Calculated properties

DFT (r2SCAN) predicts that Li₂Si₂O₅ in P4̄ has a net magnetic moment of 0.00 μB per atom.